Simulation summary

| Formula | System | Method | Remark | Result |
|---|---|---|---|---|
| clean Cu(111) | reaction HfCl4 → HfCl3* + Cl* at a full inhibitor layer of 1-hexene (bound by BuCHCH2 → C6H11* + ½ H2; 2.7 per nm²), less one molecule per cell,, supercell area 1.48 nm², p_gas = 10 Pa | transition-state theory on rev-vdW-DF2//r2SCAN+rVV10 | not checked against measurements; the inhibitors move aside, over an unknown barrier; with estimated vibrations | Arrhenius activation energy of the surface reaction starting from the adsorbed state at 250 °C 0.24 eV; log10 of the first-order rate constant for reaction of the adsorbed species, in s⁻¹, at 250 °C 10.8; common logarithm of the rate coefficient for the reverse process (per second) at 250 °C 12.3; log10 of the site-normalized forward reaction rate in s⁻¹ at 250 °C, treating the reaction as irreversible 4.1 |
| amorphous HfO2 with 6.7 OH/nm² | reaction O-H* + InMe3 → O-InMe2* + CH4 (InMe3 = trimethylindium) at a full inhibitor layer of (dimethylamino)trimethylsilane (bound by SiMe3(NMe2) + H* → SiC3H9* + C2H7N; 2.5 per nm²), 1.19 nm² surface unit cell | HSE06-D3(BJ)//r2SCAN+rVV10 | not checked against measurements; one patch of a glass that a learned potential made | apparent barrier (transition state vs. separated reactants) -0.21 eV; activation energy E_a referenced to the adsorbed state 0.61 eV; inhibitor-induced shift in transition-state energy (inhibited minus uninhibited surface, each at its best site) 0.62 eV; E(adsorbed products) − E(separated reactants) -1.01 eV; ΔE_r for non-interacting reactants going to non-interacting products -1.82 eV |
| hydroxylated monoclinic ZrO2(-111), with 4.5 bridging OH per nm² | reaction MoCl5 → MoCl4* + Cl* at a full inhibitor layer of butanal (bound by butanal + H* → C4H9O*; 3.0 per nm²), less one molecule per cell,, 1.33 nm² cell | optB88-vdW//r2SCAN+rVV10 | not checked against measurements; in the adsorbed product the ligand only bridges to the surface; other bonds change too | E(adsorbed products) − E(separated reactants) -3.12 eV |
| w-CoO(0001) with a bridging OH density of 5.7 × 10¹⁴ cm⁻² (Co native oxide model) | reaction O-H* + Mo(NtBu)2(NMe2)2 → O-Mo(NtBu)(NHtBu)(NMe2)2* (Mo(NtBu)2(NMe2)2 = bis(tert-butylimido)bis(dimethylamido)molybdenum), supercell area 1.40 nm², p_gas = 10 Pa | transition-state theory on HSE06-D3(BJ)//r2SCAN+rVV10 | r2SCAN+rVV10 missed its lab check on sticking probabilities; with estimated vibrations | log10 of the first-order rate constant for reaction of the adsorbed species, in s⁻¹, at 250 °C 8.7 |
| clean W(110) | NH3 adsorbed on a full inhibitor layer of butanethiol (bound by BuSH → C4H9S* + ½ H2; 6.1 per nm²), 1.48 nm² surface unit cell | r2SCAN+rVV10 | includes a rearrangement of the surface | minimum N(molecule)–W(surface) distance 2.22 Å; minimum H(molecule)–S(surface) distance 2.33 Å; sum of the Bader net atomic charges over the adsorbed molecule 0.04 e |
| Mo(110) + (2×1)-O(3-fold hollow) at θ = 1/2 | reaction HfCp(NMe2)3 → Hf(C5H5)(NMe2)2* + NMe2* (HfCp(NMe2)3 = (cyclopentadienyl)tris(dimethylamido)hafnium), 1.12 nm² surface unit cell | rev-vdW-DF2//r2SCAN+rVV10 | not checked against measurements | energy of the adsorbed products relative to the separated reactants, with surface annealing -2.22 eV |
| clean Ru(0001) | reaction Hf(NMe2)4 → C8H23HfN4* + H* (by C-H scission; Hf(NMe2)4 = tetrakis(dimethylamido)hafnium) at a full inhibitor layer of diethyl disulfide (bound by Et2S2 → 2 C2H5S*; 2.5 per nm²), less one molecule per cell,, 1.57 nm² surface unit cell | rev-vdW-DF2//r2SCAN+rVV10 | not checked against measurements; no path to this product was searched | E(adsorbed products) − E(separated reactants) -1.24 eV |
| disordered RuO2 layer on Ru(0001), with 3.8 OH per nm² (a model of ruthenium's native oxide) | tricarbonyl(1,3-cyclohexadiene)ruthenium adsorbed, 1.57 nm² cell | r2SCAN+rVV10 | a lower, reacted state exists; one patch of a glass that a learned potential made | shift in the slab cell's dipole moment caused by adsorption (positive end towards vacuum counted as positive) -0.13 e Å; work function change upon adsorption 0.15 eV; shift in the adsorption energy due to zero-point vibrations 0.01 eV; entropy change on adsorption (harmonic approximation, 250 °C, 1 bar) -190 J/(mol K) |
| amorphous Ta2O5 with 4.7 OH/nm² | reaction O-[C5H13O2Si]* + MoCl5 → O-MoCl4* + [C5H13O2Si]Cl at a full inhibitor layer of trimethoxy(propyl)silane (bound by Si(nPr)(OMe)3 + H* → SiC5H13O2* + CH4O; 1.6 per nm²), supercell area 1.27 nm², p_gas = 10 Pa | transition-state theory on optB88-vdW//r2SCAN+rVV10 | not checked against measurements; an unconfirmed saddle; one patch of a glass that a learned potential made; the slab has a lower form; with estimated vibrations | log10 of the first-order rate constant for reaction of the adsorbed species, in s⁻¹, at 400 °C -0.2 |
| amorphous InGaZnO4 with 6.9 OH per nm² | reaction [C6H5N]H* + Ru(EtCp)2 → [C6H5N]Ru(EtCp)* + EtCpH (Ru(EtCp)2 = bis(ethylcyclopentadienyl)ruthenium) at a full inhibitor layer of aniline (bound by aniline + OH* → C6H6N* + H2O; 4.3 per nm²), less one molecule per cell,, 1.16 nm² cell | r2SCAN+rVV10 | one patch of a glass that a learned potential made; the slab has a lower form | transition-state H–C distance (reacting atoms) 1.38 Å; transition-state Ru–N distance (reacting atoms) 2.24 Å; transition-state N–H distance (reacting atoms) 1.28 Å; d(Ru–C)_TS, shortest of 5 reacting pairs 2.14 Å; reacting ruthenium–carbon distance at the transition state, longest of 5 2.76 Å |
| amorphous Si2N2O substrate exposing 1.7 NH2, 3.4 OH and 3.4 NH sites per square nanometer | reaction O-H* + Hf(MeCp)2Me(OMe) → O-Hf(MeCp)2Me* + MeOH (Hf(MeCp)2Me(OMe) = methoxo(methyl)bis(methylcyclopentadienyl)hafnium), 1.18 nm² surface unit cell | optB88-vdW//r2SCAN+rVV10 | r2SCAN+rVV10 missed its lab check on barriers; its edge-sharing tetrahedra may be unusually reactive; one patch of a glass that a learned potential made; the slab has a lower form | activation energy E_a referenced to the adsorbed state 0.70 eV; apparent barrier (transition state vs. separated reactants) -0.68 eV |
| methylated amorphous SiO2 as a model for SiOCH, with 2.8 Si–CH3 nm⁻² and 1.4 OH nm⁻² | trihydrido(trimethylamine)aluminium adsorbed on a full inhibitor layer of (dimethylamino)trimethylsilane (bound by SiMe3(NMe2) + H* → SiC3H9* + C2H7N; 0.7 per nm²), 1.45 nm² surface unit cell | optB88-vdW//r2SCAN+rVV10 | not checked against measurements; one patch of a glass that a learned potential made; the slab may have a lower form | energy of molecular adsorption, with negative values meaning bound -0.70 eV |
| amorphous WO3 with 4.1 OH per nm² (a model of tungsten's native oxide), carrying the product of O-H* + RuCpEt(CO)2 → O-Ru(C5H5)(CO)2* + C2H6 | reaction Ru(C5H5)(CO)2* + H2 → RuH(C5H5)(CO)2* + H* (with that H on an atom that held the fragment, and then RuC7H6O2 leaves to the gas), 1.46 nm² cell | r2SCAN+rVV10 | not checked against measurements; one patch of a glass that a learned potential made; the precursor's own reaction is doubtful | activation energy E_a referenced to the adsorbed state 1.18 eV; apparent barrier (transition state vs. separated reactants) 1.08 eV; energy of the adsorbed products relative to the separated reactants, with surface annealing -0.22 eV; overall reaction energy, separated reactants to separated products (annealed surface) 0.65 eV; gaseous product desorption energy 0.87 eV |
| (NH2 + H)/Si(100)-(2×1) (1 NH2 and 1 H per dimer, all NH2 on the same side of the row) | reaction N-H* + MoOCl4 → N-MoOCl3* + HCl, supercell area 1.18 nm², p_gas = 10 Pa | transition-state theory on optB88-vdW//r2SCAN+rVV10 | r2SCAN+rVV10 missed its lab check on sticking probabilities; an electron probably moves on adsorption; the path was followed in a higher electronic state | Arrhenius activation energy of the surface reaction starting from the adsorbed state at 250 °C 0.58 eV; log10 of the first-order rate constant for reaction of the adsorbed species, in s⁻¹, at 250 °C 5.8 |
| Si0.5Ge0.5(100)-(2×1) with the dangling bond of each dimer atom saturated by one H | reaction Ge-H* + MoO2Cl2 → Ge-MoO2Cl* + HCl, supercell area 1.22 nm², p_gas = 10 Pa | transition-state theory on r2SCAN+rVV10 | this method missed its lab check on sticking probabilities; one random arrangement of the alloy; with estimated vibrations | log10 of the net rate per site in s⁻¹ at 150 °C, ignoring competing reactions -8.1; log10 of the net rate per site in s⁻¹ at 250 °C, ignoring competing reactions -6.5; log10 of the net rate per site in s⁻¹ at 350 °C, ignoring competing reactions -5.4; log10 of the net rate per site in s⁻¹ at 450 °C, ignoring competing reactions -4.6 |
| bare Si-Co-Si-terminated CoSi2(111) surface | reaction Hf(NMe2)4 → Hf(NMe2)3* + NMe2* (Hf(NMe2)4 = tetrakis(dimethylamido)hafnium) at a full inhibitor layer of aniline (bound by aniline → C6H6N* + H*; 3.6 per nm²), less one molecule per cell,, 1.10 nm² surface unit cell | rev-vdW-DF2//r2SCAN+rVV10 | not checked against measurements | E(adsorbed products) − E(separated reactants) 1.55 eV |